Simulation summary

1. PtNi2CuAl4 (space group Pmmm, No. 47), Fe on the Ni site (FeNi) (site 2 of 2), 1/8 substitution: HSE12s electronic density of states near the Fermi level (within about 0.4 eV) 0.239 states/eV per atom, spin polarisation in the vicinity of the Fermi level -2.48 %, total magnetization of the cell 2.631 μ_B, largest atomic spin magnetic moment 2.775 μ_B
2. orthorhombic BaPbO3: r2SCAN+SOC computed max. energy gap near EF 0.273 eV, computed E_gap (HOMO-LUMO) 0.273 eV
3. VCr3 (space group Cmcm, No. 63): r2SCAN meta-GGA volume per atom 11.7 Å³ per atom
4. Ti3Ta2NbGe4 (space group Amm2): PET-OMat-S (machine-learned potential) bulk modulus 160 GPa